First-principles data

An O atom (bonded to 2 In and 2 Zn; 3.06 Å from the defect) at interstitial H (charge +1; as a hydroxyl; nearest metals Zn at 2.3 Å, Zn at 2.4 Å, In at 2.5 Å, In at 2.7 Å and Zn at 2.9 Å) in amorphous ternary oxide containing indium and zinc in a mole ratio of 1 to 5 was studied in r²SCAN (remark: such values missed their lab check; a learned potential made the glass), where its quadrupole coupling C_Q of ¹⁷O equals 3.97 MHz and its field-gradient asymmetry η equals 0.45. Within r²SCAN, an O atom (bonded to 3 In and 1 Ga at 1.92 to 2.37 Å) in amorphous In-Ga-Zn oxide (In:Ga:Zn = 3:2:1) (defect-free, quenched sample 3) (remark: such values missed their lab check; a learned potential made the glass; the sign means little, as η is near 1) is found to have a quadrupole coupling C_Q of ¹⁷O of -1.95 MHz and a field-gradient asymmetry η of 0.92. Within LAK on r2SCAN geometries, an O atom (bonded to 2 Ga and 1 Zn; 2.65 Å from the defect) at an O vacancy (charge +2; the missing O was bonded to 1 In and 2 Ga; nearest metals Ga at 1.9 Å, In at 2.0 Å, Ga at 2.2 Å, In at 2.9 Å and Ga at 3.6 Å) in amorphous In-Ga-Zn oxide (In:Ga:Zn = 2:3:1) (remark: such values missed their lab check; a learned potential made the glass; includes a lasting rearrangement of the glass) is found to have a quadrupole coupling C_Q of ¹⁷O of 5.41 MHz. An O atom (bonded to 1 In, 1 Ga and 2 Zn; 2.84 Å from the defect) at an O vacancy holding two H (charge 0; as two H on metals; the missing O was bonded to 1 In, 1 Ga and 1 Zn; nearest metals Zn at 2.1 Å, Ga at 2.2 Å, In at 2.6 Å, Ga at 2.8 Å and Zn at 3.1 Å) in amorphous In-Ga-Zn oxide (In:Ga:Zn = 1:4:1) was studied in LAK on r2SCAN geometries (remark: such values missed their lab check; a learned potential made the glass), where its quadrupole coupling C_Q of ¹⁷O equals 1.71 MHz. An O atom (bonded to 5 In; to 4 In without the defect; 3.92 Å from the defect) at interstitial H (charge -1; as a hydroxyl; nearest metals In at 2.6 Å, In at 2.6 Å, In at 2.7 Å, Zn at 2.9 Å and In at 2.9 Å) in amorphous ternary oxide containing indium and zinc in a mole ratio of 5 to 1 was studied in LAK on r2SCAN geometries (remark: such values missed their lab check; a learned potential made the glass; it may ionize in a larger cell; metals trap two of the electrons, and in HSE06 such forms are almost never as stable as charge +1; includes a lasting rearrangement of the glass), where its quadrupole coupling C_Q of ¹⁷O equals 2.21 MHz. Within HSE06 on r2SCAN geometries, an O atom (bonded to 1 In and 2 Ga at 1.90 to 2.18 Å) in amorphous In-Ga oxide (In:Ga = 2:1) (defect-free, quenched sample 8) (remark: such values missed their lab check; a learned potential made the glass) is found to have a quadrupole coupling C_Q of ¹⁷O of -3.92 MHz. An O atom (bonded to 1 Ga and 3 Zn at 1.92 to 2.01 Å) in amorphous Ga-Zn oxide (Ga:Zn = 1:2) (defect-free, quenched sample 7) was studied in HSE06 on r2SCAN geometries (remark: such values missed their lab check; a learned potential made the glass), where its quadrupole coupling C_Q of ¹⁷O equals 1.97 MHz. Within r²SCAN, an O atom (bonded to 3 In and 1 Ga; 3.84 Å from the defect) at interstitial H (charge -1; as a hydroxyl; nearest metals Ga at 2.4 Å, In at 2.7 Å, Ga at 2.8 Å, Ga at 3.1 Å and Ga at 3.2 Å) in amorphous ternary oxide containing indium and gallium in a mole ratio of 1 to 2 (remark: such values missed their lab check; a learned potential made the glass; metals trap two of the electrons, and in HSE06 such forms are almost never as stable as charge +1; includes a lasting rearrangement of the glass) is found to have a quadrupole coupling C_Q of ¹⁷O of 3.29 MHz and a field-gradient asymmetry η of 0.41. An O atom (bonded to 2 Ga and 1 Zn at 1.82 to 1.98 Å) in amorphous ternary oxide containing gallium and zinc in a mole ratio of 2 to 1 (melt-quench model no. 4, without defects) was studied in HSE06 on r2SCAN geometries (remark: such values missed their lab check; a learned potential made the glass), where its quadrupole coupling C_Q of ¹⁷O equals 6.30 MHz. Within HSE06 on r2SCAN geometries, an O atom (bonded to 2 Ga and 1 Zn; 3.51 Å from the defect) at interstitial H (charge -1; as a hydroxyl; nearest metals Ga at 2.3 Å, Ga at 2.6 Å, Ga at 2.7 Å, Zn at 3.0 Å and Ga at 3.2 Å) in amorphous ternary oxide containing gallium and zinc in a mole ratio of 5 to 1 (remark: such values missed their lab check; a learned potential made the glass; metals trap two of the electrons; includes a lasting rearrangement of the glass) is found to have a quadrupole coupling C_Q of ¹⁷O of 4.60 MHz. An O atom (bonded to 4 In; 2.81 Å from the defect) at an O vacancy (charge 0; the missing O was bonded to 4 In; nearest metals In at 1.4 Å, In at 2.1 Å, In at 2.2 Å, In at 2.5 Å and In at 3.8 Å) in amorphous In-Ga-Zn oxide (In:Ga:Zn = 10:1:1) was studied in r²SCAN (remark: such values missed their lab check; a learned potential made the glass; it may ionize in a larger cell), where its quadrupole coupling C_Q of ¹⁷O equals 1.91 MHz and its field-gradient asymmetry η equals 0.78. An O atom (bonded to 1 In and 2 Ga; 2.80 Å from the defect) at interstitial H (charge -1; as a hydroxyl; nearest metals Ga at 2.2 Å, Ga at 2.3 Å, Ga at 2.3 Å, Ga at 2.6 Å and Ga at 2.7 Å) in amorphous In-Ga oxide (In:Ga = 1:5) was studied in r²SCAN (remark: such values missed their lab check; a learned potential made the glass; metals trap two of the electrons, and in HSE06 such forms are almost never as stable as charge +1; includes a lasting rearrangement of the glass), where its quadrupole coupling C_Q of ¹⁷O equals 3.48 MHz and its field-gradient asymmetry η equals 0.83. An O atom (neighbours Zn at 1.92 Å (which has 3 O), In at 2.07 Å (6 O), In at 2.14 Å (4 O); 2.65 Å from the defect) at an O vacancy with one H 2.2 Å away (charge -1; as H on metal; the missing O was bonded to 2 In and 1 Ga; the metals nearest to the vacant site are In at 1.4 Å, In at 1.9 Å, Ga at 2.9 Å, Zn at 3.0 Å and Ga at 3.1 Å) in a-InGaZnO4 at a low density of 5.53 g/cm³ was studied in LAK on r2SCAN geometries (remark: such values missed their lab check; a learned potential made the glass; it may ionize in a larger cell; metals trap two of the electrons, and in HSE06 such forms are almost never as stable as charge +1), where its quadrupole coupling C_Q of ¹⁷O equals 3.98 MHz and its field-gradient asymmetry η equals 0.34. An O atom (bonded to 4 In; 3.00 Å from the defect) at interstitial H (charge -1; as a hydroxyl; nearest metals In at 2.6 Å, In at 2.8 Å, In at 2.8 Å, In at 2.8 Å and In at 3.2 Å) in amorphous ternary oxide containing indium and zinc in a mole ratio of 2 to 1 was studied in r²SCAN (remark: such values missed their lab check; a learned potential made the glass; it may ionize in a larger cell; metals trap two of the electrons, and in HSE06 such forms are almost never as stable as charge +1; includes a lasting rearrangement of the glass), where its quadrupole coupling C_Q of ¹⁷O equals 1.89 MHz and its field-gradient asymmetry η equals 0.84. Within HSE06 on r2SCAN geometries, an O atom (bonded to 2 Ga and 2 Zn; 2.85 Å from the defect) at an O vacancy holding one H (charge +1; as H on metal; the missing O was bonded to 1 Ga and 2 Zn; nearest metals Ga at 1.7 Å, Zn at 2.0 Å, Zn at 2.2 Å, Zn at 2.9 Å and Zn at 3.8 Å) in amorphous ternary oxide containing gallium and zinc in a mole ratio of 1 to 1 (remark: such values missed their lab check; a learned potential made the glass) is found to have a quadrupole coupling C_Q of ¹⁷O of 3.36 MHz. An O atom (bonded to 2 In and 2 Zn; to 1 In and 2 Zn without the defect; 2.96 Å from the defect) at an O vacancy holding one H (charge -1; as H on metal; the missing O was bonded to 1 In and 3 Zn; nearest metals In at 1.6 Å, Zn at 2.0 Å, Zn at 2.0 Å, Zn at 2.2 Å and Zn at 3.1 Å) in amorphous phase of In-Ga-Zn-O with 2:1:3 cation stoichiometry was studied in LAK on r2SCAN geometries (remark: such values missed their lab check; a learned potential made the glass; it may ionize in a larger cell; metals trap two of the electrons, and in HSE06 such forms are almost never as stable as charge +1), where its quadrupole coupling C_Q of ¹⁷O equals 4.20 MHz. Within r²SCAN, an O atom (bonded to 4 In; 3.44 Å from the defect) at an O vacancy with one H 2.5 Å away (charge -1; as H on metal; the missing O was bonded to 3 In; the metals nearest to the vacant site are In at 1.9 Å, In at 2.2 Å, In at 2.4 Å, In at 2.5 Å and Ga at 3.6 Å) in amorphous phase of In-Ga-Zn-O with 5:1:6 cation stoichiometry (remark: such values missed their lab check; a learned potential made the glass; it may ionize in a larger cell; metals trap two of the electrons, and in HSE06 such forms are almost never as stable as charge +1; includes a lasting rearrangement of the glass) is found to have a quadrupole coupling C_Q of ¹⁷O of 2.29 MHz and a field-gradient asymmetry η of 0.73. Within HSE06 on r2SCAN geometries, an O atom (bonded to 3 In; 3.81 Å from the defect) at an O vacancy holding one H (charge +1; as H on metal; the missing O was bonded to 4 In; nearest metals In at 2.0 Å, In at 2.2 Å, In at 2.4 Å, In at 2.6 Å and In at 3.3 Å) in amorphous ternary oxide containing indium and gallium in a mole ratio of 3 to 1 (remark: such values missed their lab check; a learned potential made the glass) is found to have a quadrupole coupling C_Q of ¹⁷O of 4.90 MHz. Within r²SCAN, an O atom (bonded to 3 In and 1 Zn; 3.32 Å from the defect) at an O vacancy (charge +2; the missing O was bonded to 2 In, 1 Ga and 1 Zn; nearest metals In at 2.0 Å, Ga at 2.1 Å, In at 2.6 Å, Zn at 2.8 Å and Zn at 3.2 Å) in amorphous phase of In-Ga-Zn-O with 3:1:2 cation stoichiometry (remark: such values missed their lab check; a learned potential made the glass; includes a lasting rearrangement of the glass) is found to have a quadrupole coupling C_Q of ¹⁷O of 2.49 MHz and a field-gradient asymmetry η of 0.62. An O atom (neighbours Zn at 1.93 Å (which has 4 O), In at 2.05 Å (5 O), In at 2.13 Å (6 O); 3.23 Å from the defect) at an O vacancy (charge +2; the missing O was bonded to 3 Zn; nearest metals Zn at 2.1 Å, Zn at 2.2 Å, Zn at 2.8 Å, Zn at 2.8 Å and Zn at 3.2 Å) in amorphous In-Zn oxide (In:Zn = 1:2) was studied in LAK on r2SCAN geometries (remark: such values missed their lab check; a learned potential made the glass), where its quadrupole coupling C_Q of ¹⁷O equals 2.99 MHz and its field-gradient asymmetry η equals 0.59. Within LAK on r2SCAN geometries, an O atom (bonded to 1 Ga and 2 Zn; 3.58 Å from the defect) at an O vacancy holding one H (charge +1; as H on metal; the missing O was bonded to 1 Ga and 2 Zn; nearest metals Zn at 1.7 Å, Zn at 1.8 Å, Ga at 2.9 Å, Zn at 3.0 Å and Zn at 3.5 Å) in amorphous ternary oxide containing gallium and zinc in a mole ratio of 1 to 5 (remark: such values missed their lab check; a learned potential made the glass) is found to have a quadrupole coupling C_Q of ¹⁷O of 4.46 MHz. Within HSE06 on r2SCAN geometries, an O atom (bonded to 3 Ga at 1.86 to 1.93 Å) (the lower in coupling of 2 such) in amorphous Ga2O3 (melt-quench model no. 6, without defects) (remark: such values missed their lab check; a learned potential made the glass) is found to have a quadrupole coupling C_Q of ¹⁷O of 5.57 MHz. An O atom (bonded to 2 In and 1 Zn; to 2 In and 2 Zn without the defect; 3.93 Å from the defect) at interstitial H (charge -1; as a hydroxyl; nearest metals Zn at 2.4 Å, Zn at 2.4 Å, Zn at 2.5 Å, Zn at 2.8 Å and In at 2.9 Å) in amorphous phase of In-Ga-Zn-O with 1:1:2 cation stoichiometry was studied in HSE06 on r2SCAN geometries (remark: such values missed their lab check; a learned potential made the glass; it may ionize in a larger cell; metals trap two of the electrons, and in HSE06 such forms are almost never as stable as charge +1; includes a lasting rearrangement of the glass), where its quadrupole coupling C_Q of ¹⁷O equals 3.50 MHz. Within r²SCAN, an O atom (bonded to 1 In and 3 Zn; 3.30 Å from the defect) at an O vacancy (charge +2; the missing O was bonded to 2 In and 2 Zn; nearest metals Zn at 2.1 Å, Zn at 2.2 Å, In at 2.3 Å, In at 2.8 Å and In at 3.3 Å) in amorphous ternary oxide containing indium and zinc in a mole ratio of 1 to 1 (remark: such values missed their lab check; a learned potential made the glass) is found to have a quadrupole coupling C_Q of ¹⁷O of 3.75 MHz and a field-gradient asymmetry η of 0.46.